crystal; symmetry; system; theory; remark; result; experiment
RuOCl2; -; iron substitutional on ruthenium (Fe_Ru) in a sheet, doped with 25% iron, biaxially strained in-plane by -1%; PBE; doubtful; "N(E) within ~0.4 eV of EF 0.369 states/eV per atom; spin polarisation near the Fermi level -30.97 %"; -
WMoO6; Pm, No. 6; -; rev-vdW-DF2; -; mean atomic volume 12.7 A^3/atom; -
WMoTe4; P21/m; neutral W vacancy, 24-atom cell; optB88-vdW; -; N(E) within ~0.4 eV of EF 0.484 states/eV per atom; -
CuTe2Cl; P21/c, No. 14; 2D slab, 2-layer stack; PBE+D3(BJ); -; VBM depth below vacuum 5.03 eV; -
NaAlI4; Pnma, No. 62; -; PBE; doubtful: it includes the strain energy of another functional's geometry; E_f -1.03 eV per atom; -
LuLa; P-6m2, No. 187; (11-20) slab, t_film = 10.6 Å; PBEsol; -; γ_surf 0.97 J/m²; -
Si3C; P3m1, No. 156; neutral missing silicon atom (v_Si) (site 8 of 9), C-rich case, periodic cell with 36 atoms; LDA; doubtful: it includes the strain energy of another functional's geometry; defect formation enthalpy ΔHf 0.20 eV; -
Pt2B; P63/mmc; (10-10) surface, 10.2 Å film; PBE; doubtful: the cells may differ in a second way, such as a distortion that only some of them made, so their differences needn't come from the stated change; N(E) within ~0.2 eV of EF 0.460 states/eV per atom; -
AlGa5Se3S3; -; neutral selenium-on-gallium antisite defect (Se_Ga) (next to 1 Al, 2 S and 1 Se) in a sheet, periodic cell with 36 atoms; PBE; -; "total spin magnetic moment of the cell 1 μ_B; maximum site-projected spin moment 0.126 μ_B"; -
AlF3; Pm-3m, No. 221; neutral missing aluminum atom (v_Al), periodic cell with 32 atoms; r2SCAN; -; "total spin magnetic moment of the cell 3 μ_B; maximum site-projected spin moment 0.411 μ_B"; -
Li3Ca; Pm-3m, No. 221; -; PBEsol; -; "N(E) within ~0.4 eV of EF 0.743 states/eV per atom; directionally averaged bare plasma frequency 5.566 eV; direction-averaged resistivity scaling figure of merit (ρ0λ) 10.28 10⁻¹⁶ Ω m²; ΔE_mix vs. Fm-3m Ca and Fm-3m Li 60.28 meV atom⁻¹"; -
PbSiGe2; P3m1; neutral Ge vacancy (next to 4 Ge), 32-atom cell; PBEsol; -; "average displacement of first-nearest-neighbor atoms away from the defect site -0.357 Å; largest displacement magnitude among host-lattice atoms 0.441 Å"; -
WMoSe4; C2/m, No. 12; 2D slab, layer number N = 1; PBE+D3(BJ); -; VBM depth below vacuum 5.17 eV; -
MgCd2ZnS4; P3m1; -; PBEsol; -; mean atomic volume 22.8 A^3/atom; -
Rb2S3; Cmc21; (100) surface, 11.0 Å film; HSE06@PBE; -; electron affinity 2.71 eV; -
fcc Au; -; (111) slab, t_film = 11.8 Å; PBEsol; -; work function Φ 5.32 eV; work function 5.3 eV (single crystal, (111) face)